{"formula": "NaIrS2", "sg": "P-3m1", "xc": "DFT-r2SCAN", "density [g/cm^3]": 6.46, "energy relative to the most stable decomposition products [meV/atom]": -68, "cohesive energy (E_coh) [eV atom⁻¹]": 4.39}
{"formula": "Cs8NaLi3Ge12As4", "sg": "R3", "xc": "DFT-r2SCAN", "magnetic moment [Bohr magnetons per atom]": 0.00}